Computed values

compound, symmetry, case, lab value, method, result
Cd3Mg2S3Te2, I-4m2, -, -, PET-OMAD-S (machine-learned potential), Hill shear modulus 15.35 GPa; aggregate Young's modulus Y (VRH) 41.68 GPa; elastic tensor component C11 79.29 GPa; elastic tensor component C12 29.01 GPa; elastic tensor component C13 40.83 GPa; elastic tensor component C33 58.89 GPa
CaZn2Ga, R-3m, -, -, PET-OMAD-S (machine-learned potential), Hill shear modulus 30.76 GPa; aggregate Young's modulus Y (VRH) 76.38 GPa; elastic tensor component C11 114.8 GPa; elastic tensor component C12 38.10 GPa; elastic tensor component C13 15.13 GPa; elastic tensor component C33 86.81 GPa
Co7PtNi2, P3m1, -, -, MACE-MPA-0 (machine-learned potential), Hill shear modulus 93.45 GPa; aggregate Young's modulus Y (VRH) 242.7 GPa; elastic tensor component C11 348.2 GPa; elastic tensor component C12 148.6 GPa; elastic tensor component C13 112.0 GPa; elastic tensor component C33 365.6 GPa
NiGaGe2O6, R3, -, -, CHGNet 0.3.0 (machine-learned potential), Hill shear modulus 47.92 GPa; aggregate Young's modulus Y (VRH) 129.9 GPa; elastic tensor component C11 273.4 GPa; elastic tensor component C12 156.7 GPa; elastic tensor component C13 96.91 GPa; elastic tensor component C33 170.2 GPa
Ru2PtAl3, P4/mmm, -, -, SevenNet-l3i5 (machine-learned potential), Hill shear modulus 58.11 GPa; aggregate Young's modulus Y (VRH) 159.2 GPa; elastic tensor component C11 292.6 GPa; elastic tensor component C12 169.9 GPa; elastic tensor component C13 158.6 GPa; elastic tensor component C33 280.4 GPa
CsZnInCl6, P312, -, -, PBEsol+D3, Hill shear modulus 6.46 GPa; aggregate Young's modulus Y (VRH) 17.50 GPa; elastic tensor component C11 36.92 GPa; elastic tensor component C12 17.90 GPa; elastic tensor component C13 15.76 GPa
MgMnCoPt, P-43m, -, -, MACE-MPA-0 (machine-learned potential), Hill shear modulus 51.64 GPa; aggregate Young's modulus Y (VRH) 138.0 GPa; Γ-point frequency of the computational cell's topmost phonon branch 334.1 1/cm; ΔE vs. F-43m order 2.139 meV/atom; Poisson's ratio νH in the Hill approximation 0.337
Y2S2Se, C2, -, -, MACE-MPA-0+D3(BJ) (machine-learned potential), Hill shear modulus 26.32 GPa; aggregate Young's modulus Y (VRH) 66.04 GPa; Γ-point frequency of the computational cell's topmost phonon branch 308.8 1/cm; ΔE vs. Immm order 11.12 meV/atom; Poisson's ratio νH in the Hill approximation 0.254; longitudinal sound velocity vl (polycrystalline) 4.442 km/s
Cs2TiClBr5, I4mm, on the lattice of Cs2HfClBr5, -, DFT (r2SCAN), Hill shear modulus 5.32 GPa; aggregate Young's modulus Y (VRH) 13.31 GPa; elastic tensor component C11 16.18 GPa; elastic tensor component C12 3.76 GPa; elastic tensor component C13 6.46 GPa
Tl2MnSiTe4, I-42m, -, -, MACE-MPA-0 (machine-learned potential), Hill shear modulus 10.48 GPa; aggregate Young's modulus Y (VRH) 27.47 GPa; Poisson's ratio νH in the Hill approximation 0.311; longitudinal sound velocity vl (polycrystalline) 2.455 km/s; polycrystalline transverse sound velocity 1.286 km/s; Debye temperature (elastic) 133.7 K
Ti4CrCN4, I4mm, -, -, SevenNet-l3i5 (machine-learned potential), Hill shear modulus 120.1 GPa; aggregate Young's modulus Y (VRH) 312.9 GPa; elastic tensor component C11 420.5 GPa; elastic tensor component C12 179.7 GPa; elastic tensor component C13 182.2 GPa; elastic tensor component C33 447.6 GPa
Pd9AuSn2, P4/mmm, -, -, PET-OMat-S (machine-learned potential), Hill shear modulus 40.27 GPa; aggregate Young's modulus Y (VRH) 110.7 GPa; elastic tensor component C11 176.6 GPa; elastic tensor component C12 132.8 GPa; elastic tensor component C13 132.5 GPa; elastic tensor component C33 178.4 GPa
FeGa6Ge2, P-62m, on the lattice of FeAl6Ge2, -, MACE-MPA-0 (machine-learned potential), Hill shear modulus 10.64 GPa; aggregate Young's modulus Y (VRH) 30.84 GPa; elastic tensor component C11 130.2 GPa; elastic tensor component C12 120.0 GPa; elastic tensor component C13 87.06 GPa; elastic tensor component C33 99.19 GPa
cubic inverse perovskite Ca3GeO, -, -, -, DFT (LDA), Hill shear modulus 57.74 GPa; aggregate Young's modulus Y (VRH) 136.3 GPa; elastic tensor component C11 152.5 GPa; elastic tensor component C12 30.40 GPa; elastic tensor component C44 55.63 GPa; Poisson's ratio νH in the Hill approximation 0.180
L12 TaRh3, Pm-3m, -, -, PET-OMat-S (machine-learned potential), Hill shear modulus 149.3 GPa; aggregate Young's modulus Y (VRH) 374.4 GPa; elastic tensor component C11 392.8 GPa; elastic tensor component C12 183.5 GPa; elastic tensor component C44 189.6 GPa; Poisson's ratio νH in the Hill approximation 0.254
CrVO4-type aluminum phosphate, -, -, "AlPO4 (berlinite, P3121): shear modulus = 33 GPa (298 K, isotropic average, constant electric field); AlPO4 (α-quartz type, P3121): Poisson's ratio = 0.09 (298 K, Hill average from single-crystal constants, ultrasonic pulse), longitudinal speed of sound = 5.29 km/s (298 K, Hill average from single-crystal constants, ultrasonic pulse), transverse speed of sound = 3.55 km/s (298 K, Hill average from single-crystal constants, ultrasonic pulse)", DFT (r2SCAN), Hill shear modulus 105.7 GPa; aggregate Young's modulus Y (VRH) 252.4 GPa; Poisson's ratio νH in the Hill approximation 0.194; longitudinal sound velocity vl (polycrystalline) 8.906 km/s; polycrystalline transverse sound velocity 5.486 km/s
In2Ga5P6Sb, R3m, -, -, PET-OMat-S (machine-learned potential), Hill shear modulus 30.54 GPa; aggregate Young's modulus Y (VRH) 78.86 GPa; elastic tensor component C11 113.2 GPa; elastic tensor component C12 37.83 GPa; elastic tensor component C13 34.33 GPa; elastic tensor component C33 127.5 GPa
LiCd2InTe4, I-42m, -, -, PET-OMAD-S (machine-learned potential), Hill shear modulus 12.53 GPa; aggregate Young's modulus Y (VRH) 33.03 GPa; elastic tensor component C11 40.18 GPa; elastic tensor component C12 24.54 GPa; elastic tensor component C13 24.93 GPa; elastic tensor component C33 42.20 GPa
Ta4Sb2AsP, P-3m1, -, -, SevenNet-0 (machine-learned potential), Hill shear modulus 20.13 GPa; aggregate Young's modulus Y (VRH) 57.73 GPa; elastic tensor component C11 152.8 GPa; elastic tensor component C12 136.8 GPa; elastic tensor component C13 143.7 GPa; elastic tensor component C33 173.2 GPa
MoFeIrSi, R3m, -, -, PET-OMat-S (machine-learned potential), Hill shear modulus 85.69 GPa; aggregate Young's modulus Y (VRH) 227.3 GPa; elastic tensor component C11 338.5 GPa; elastic tensor component C12 161.9 GPa; elastic tensor component C13 153.9 GPa; elastic tensor component C33 343.4 GPa
Zr2VCo2Cu, P1, -, -, PET-OMat-S (machine-learned potential), Hill shear modulus 62.25 GPa; aggregate Young's modulus Y (VRH) 163.7 GPa; Γ-point frequency of the computational cell's topmost phonon branch 306.4 1/cm; ΔE vs. C2/m order 3.040 meV/atom; Poisson's ratio νH in the Hill approximation 0.315; longitudinal sound velocity vl (polycrystalline) 5.431 km/s
BaGd2Te3, C2/m, -, -, PET-OMat-S (machine-learned potential), Hill shear modulus 21.04 GPa; aggregate Young's modulus Y (VRH) 54.31 GPa; Γ-point frequency of the computational cell's topmost phonon branch 135.1 1/cm; Poisson's ratio νH in the Hill approximation 0.291; longitudinal sound velocity vl (polycrystalline) 3.272 km/s; polycrystalline transverse sound velocity 1.776 km/s
Ni2CuIn4, R-3m, -, -, MACE-MPA-0 (machine-learned potential), Hill shear modulus 24.10 GPa; aggregate Young's modulus Y (VRH) 64.85 GPa; elastic tensor component C11 96.16 GPa; elastic tensor component C12 57.70 GPa; elastic tensor component C13 53.10 GPa; elastic tensor component C33 108.8 GPa
Pb3ZnTe4, R-3m, -, -, DFT (PBEsol), Hill shear modulus 10.42 GPa; aggregate Young's modulus Y (VRH) 29.16 GPa; elastic tensor component C11 57.63 GPa; elastic tensor component C12 45.34 GPa; elastic tensor component C13 39.49 GPa; elastic tensor component C33 69.68 GPa